First-principles data

Q: What does DFT-r2SCAN give for a neutral interstitial Li atom in Ge5Si (space group No. 155) (48-atom simulation cell)?
A: The maximum host-atom displacement is 0.069 Å.

Task: estimate the DFT-r2SCAN result for Sb substituting for Al in MnAl (space group P4/mmm) (1 in 16).
Answer: density of states N(E) averaged over approximately EF ± 0.4 eV 0.496 states/eV per atom, spin polarisation in the vicinity of the Fermi level -38.44 % and maximum local spin moment 2.637 μ_B

Q: What does vdW-DF-C09 give for Zr4AuGa (space group No. 124)?
A: The density of states N(E) averaged over approximately EF ± 0.4 eV is 1.214 states/eV per atom.

Q: What does DFT-r2SCAN give for Sc4Pb3Ge5 (space group Cm)?
A: The bulk modulus B is 71 GPa.